Within DFT-r2SCAN, LiInS2 (Pna21) (at 300 K) is found to have a phononic part of the thermal conductivity of 6.5 W/(m K), a lattice thermal conductivity without isotope scattering of 6.5 W/(m K), a phonon thermal conductivity for a grain size of 100 nm of 3.3 W/(m K), a thermal diffusivity due to phonons of 4.0 mm²/s, a ρc_v of 1.60 MJ/(m³ K) and a heat-capacity-weighted relative anharmonic linewidth (% of phonon frequency) of 1.2. In the lab, LiInS2 (Pna21) shows a thermal conductivity of 0.076 W/(cm K). Within DFT-r2SCAN, YMgAlS4 (#74) (600 K) is found to have a κ_L,a of 3.2 W/(m K), a κ_lat (b axis) of 3.5 W/(m K) and a lattice part of the thermal conductivity along c of 2.9 W/(m K). Within r²SCAN+rVV10, niobium(IV) chloride (#12) (300 K) is found to have a κ_L,a of 0.80 W/(m K), a κ_lat (b axis) of 6.6 W/(m K) and a lattice part of the thermal conductivity along c of 0.85 W/(m K). magnesium zirconium trioxide (#161) (300 K) was studied in DFT-r2SCAN, where its κ_L,a equals 10 W/(m K), its κ_lat (b axis) equals 10 W/(m K) and its lattice part of the thermal conductivity along c equals 11 W/(m K). Within DFT-r2SCAN, Cu4TiTe4 (I-42m) (at 600 K) is found to have a phononic part of the thermal conductivity of 1.8 W/(m K), a lattice thermal conductivity without isotope scattering of 1.8 W/(m K), a phonon thermal conductivity for a grain size of 100 nm of 1.2 W/(m K), a thermal diffusivity due to phonons of 1.0 mm²/s, a ρc_v of 1.72 MJ/(m³ K) and a heat-capacity-weighted relative anharmonic linewidth (% of phonon frequency) of 5.8. Within DFT-r2SCAN, In6WO12 (#148) (300 K) is found to have a κ_L,a of 3.2 W/(m K), a κ_lat (b axis) of 3.2 W/(m K) and a lattice part of the thermal conductivity along c of 4.1 W/(m K). Within DFT-r2SCAN, magnesite (magnesium carbonate) (#167) (600 K) is found to have a κ_L,a of 8.2 W/(m K), a κ_lat (b axis) of 8.2 W/(m K) and a lattice part of the thermal conductivity along c of 8.0 W/(m K). Sr3Al2As4 (#15) (300 K) was studied in r²SCAN+rVV10, where its phononic part of the thermal conductivity equals 2.0 W/(m K), its lattice thermal conductivity without isotope scattering equals 2.0 W/(m K), its phonon thermal conductivity for a grain size of 100 nm equals 1.4 W/(m K), its thermal diffusivity due to phonons equals 1.4 mm²/s, its ρc_v equals 1.46 MJ/(m³ K) and its heat-capacity-weighted relative anharmonic linewidth (% of phonon frequency) equals 1.3. Within r²SCAN+U, Eu2MnSi2O7 (#113) (300 K) is found to have a κ_L,a of 1.1 W/(m K), a κ_lat (b axis) of 1.1 W/(m K) and a lattice part of the thermal conductivity along c of 0.89 W/(m K). Within DFT-r2SCAN, GaAlO3 (Pna21) (at 300 K) is found to have a phononic part of the thermal conductivity of 2.9 W/(m K), a lattice thermal conductivity without isotope scattering of 2.9 W/(m K), a phonon thermal conductivity for a grain size of 100 nm of 2.5 W/(m K), a thermal diffusivity due to phonons of 0.96 mm²/s, a ρc_v of 3.00 MJ/(m³ K) and a heat-capacity-weighted relative anharmonic linewidth (% of phonon frequency) of 2.8. manganic fluoride (#15) (300 K) was studied in r²SCAN+U, where its κ_L,a equals 4.6 W/(m K), its κ_lat (b axis) equals 3.3 W/(m K) and its lattice part of the thermal conductivity along c equals 5.1 W/(m K). Within DFT-r2SCAN, BaCrSe2F (#11) (300 K) is found to have a κ_L,a of 2.1 W/(m K), a κ_lat (b axis) of 4.0 W/(m K) and a lattice part of the thermal conductivity along c of 1.5 W/(m K). Within r²SCAN+U, olivine MgFeSiO4 (300 K) is found to have a phononic part of the thermal conductivity of 6.6 W/(m K), a lattice thermal conductivity without isotope scattering of 6.7 W/(m K), a phonon thermal conductivity for a grain size of 100 nm of 4.6 W/(m K), a thermal diffusivity due to phonons of 2.4 mm²/s, a ρc_v of 2.72 MJ/(m³ K) and a heat-capacity-weighted relative anharmonic linewidth (% of phonon frequency) of 2.1. Within r²SCAN+U, Ca2SnVO6 (P21/c) (at 300 K) is found to have a phononic part of the thermal conductivity of 6.1 W/(m K), a lattice thermal conductivity without isotope scattering of 6.2 W/(m K), a phonon thermal conductivity for a grain size of 100 nm of 4.4 W/(m K), a thermal diffusivity due to phonons of 2.2 mm²/s, a ρc_v of 2.81 MJ/(m³ K) and a heat-capacity-weighted relative anharmonic linewidth (% of phonon frequency) of 2.0. monoclinic BIT (300 K) was studied in DFT-r2SCAN, where its phononic part of the thermal conductivity equals 1.3 W/(m K), its lattice thermal conductivity without isotope scattering equals 1.3 W/(m K), its phonon thermal conductivity for a grain size of 100 nm equals 1.3 W/(m K), its thermal diffusivity due to phonons equals 0.51 mm²/s, its ρc_v equals 2.58 MJ/(m³ K) and its heat-capacity-weighted relative anharmonic linewidth (% of phonon frequency) equals 6.6. Within r²SCAN+rVV10, Hg2BeTe3 (Cmc21) (at 300 K) is found to have a κ_L,a of 0.62 W/(m K), a κ_lat (b axis) of 0.74 W/(m K) and a lattice part of the thermal conductivity along c of 0.80 W/(m K). ZnRuTeO6 (#102) (300 K) was studied in DFT-r2SCAN, where its phononic part of the thermal conductivity equals 17 W/(m K), its lattice thermal conductivity without isotope scattering equals 17 W/(m K), its phonon thermal conductivity for a grain size of 100 nm equals 9.4 W/(m K), its thermal diffusivity due to phonons equals 6.0 mm²/s, its ρc_v equals 2.82 MJ/(m³ K) and its heat-capacity-weighted relative anharmonic linewidth (% of phonon frequency) equals 1.0. Ba3LaBiS6 (#167) (300 K) was studied in r²SCAN+rVV10, where its phononic part of the thermal conductivity equals 1.4 W/(m K), its lattice thermal conductivity without isotope scattering equals 1.4 W/(m K), its phonon thermal conductivity for a grain size of 100 nm equals 1.1 W/(m K), its thermal diffusivity due to phonons equals 1.0 mm²/s, its ρc_v equals 1.38 MJ/(m³ K) and its heat-capacity-weighted relative anharmonic linewidth (% of phonon frequency) equals 3.3. LaRhIrO6 (#163) (600 K) was studied in DFT-r2SCAN, where its κ_L,a equals 2.8 W/(m K), its κ_lat (b axis) equals 2.8 W/(m K) and its lattice part of the thermal conductivity along c equals 2.2 W/(m K). Within DFT-r2SCAN, SrGeS2 (Pmc21) (at 600 K) is found to have a κ_L,a of 1.5 W/(m K), a κ_lat (b axis) of 1.1 W/(m K) and a lattice part of the thermal conductivity along c of 1.0 W/(m K). ZnBeO2 (#122) (600 K) was studied in DFT-r2SCAN, where its phononic part of the thermal conductivity equals 11 W/(m K), its lattice thermal conductivity without isotope scattering equals 11 W/(m K), its phonon thermal conductivity for a grain size of 100 nm equals 6.6 W/(m K), its thermal diffusivity due to phonons equals 2.7 mm²/s, its ρc_v equals 4.10 MJ/(m³ K) and its heat-capacity-weighted relative anharmonic linewidth (% of phonon frequency) equals 2.2. Pb2UTeO8 (#14) (600 K) was studied in DFT-r2SCAN, where its κ_L,a equals 1.3 W/(m K), its κ_lat (b axis) equals 1.4 W/(m K) and its lattice part of the thermal conductivity along c equals 1.3 W/(m K). Ti2Sn3O10 (#35) (600 K) was studied in DFT-r2SCAN, where its phononic part of the thermal conductivity equals 3.2 W/(m K), its lattice thermal conductivity without isotope scattering equals 3.2 W/(m K), its phonon thermal conductivity for a grain size of 100 nm equals 2.9 W/(m K), its thermal diffusivity due to phonons equals 0.95 mm²/s, its ρc_v equals 3.33 MJ/(m³ K) and its heat-capacity-weighted relative anharmonic linewidth (% of phonon frequency) equals 7.3. Within r²SCAN+rVV10, Sn3TeSe8 (#166) (300 K) is found to have a phononic part of the thermal conductivity of 4.3 W/(m K), a lattice thermal conductivity without isotope scattering of 4.3 W/(m K), a phonon thermal conductivity for a grain size of 100 nm of 2.8 W/(m K), a thermal diffusivity due to phonons of 2.9 mm²/s, a ρc_v of 1.48 MJ/(m³ K) and a heat-capacity-weighted relative anharmonic linewidth (% of phonon frequency) of 1.9.